DFT results

DFT-PBE run on tetragonal ordered InP0.5As0.5 [P-4m2, no. 115], neutral native As interstitial, 32-atom cell finished: maximum atomic displacement in the host lattice = 1.161 Å
DFT-PBEsol run on orthorhombic MnTe [Cmc21, no. 36], neutral N interstitial, 32-atom cell finished: maximum atomic displacement in the host lattice = 0.741 Å
DFT-r2SCAN run on TiN, neutral O interstitial, 32-atom cell finished: maximum atomic displacement in the host lattice = 0.305 Å
DFT-r2SCAN run on rock-salt ZnO [Fm-3m, no. 225], neutral Li interstitial, 32-atom cell finished: maximum atomic displacement in the host lattice = 0.311 Å
PBE+D3(BJ) run on Se [P3121], neutral O interstitial, 27-atom cell finished: maximum atomic displacement in the host lattice = 0.476 Å
PBE+D3(BJ) run on trigonal TiSnS4 [P-3m1, no. 164], neutral H interstitial, under -1.2% of biaxial strain in the (0001) plane, 24-atom cell finished: maximum atomic displacement in the host lattice = 0.118 Å
DFT-PBE run on trigonal ScCu2GaO4 [P-3m1, no. 164], neutral Li interstitial, 32-atom cell finished: maximum atomic displacement in the host lattice = 0.339 Å
DFT-r2SCAN run on monoclinic ordered In0.875Al0.125N [Cm, no. 8], neutral native In interstitial, 32-atom cell finished: maximum atomic displacement in the host lattice = 0.881 Å
DFT-PBEsol run on tetragonal MgAgSb [I-4m2, no. 119], neutral H interstitial, under +1.2% of biaxial strain in the (001) plane, 24-atom cell finished: maximum atomic displacement in the host lattice = 0.200 Å
DFT-PBEsol run on LaCoSi [P4/nmm], neutral H interstitial, 24-atom cell finished: maximum atomic displacement in the host lattice = 0.051 Å
DFT-PBEsol run on Pb2HfTiO6 [Pmm2], neutral Pb interstitial, 30-atom cell finished: maximum atomic displacement in the host lattice = 1.021 Å
rVV10 run on Li3AlGa2S3Se3 [Cm], neutral Al interstitial, 36-atom cell finished: maximum atomic displacement in the host lattice = 0.501 Å
DFT-PBE run on Zr6PtGa2 [P-62m], neutral Zr vacancy (14-fold site), 27-atom cell finished: maximum atomic displacement in the host lattice = 0.196 Å
rev-vdW-DF2 run on Mo2STe3 [P3m1], neutral S interstitial, 24-atom cell finished: maximum atomic displacement in the host lattice = 1.573 Å
DFT-PBE run on Fe [I4/mmm], neutral O interstitial, 32-atom cell finished: maximum atomic displacement in the host lattice = 0.145 Å
rev-vdW-DF2 run on hexagonal ordered W0.5Mo0.5Te2 [P-6m2, no. 187], neutral native Te interstitial, under -1.5% of biaxial strain in the (0001) plane, 24-atom cell finished: maximum atomic displacement in the host lattice = 0.434 Å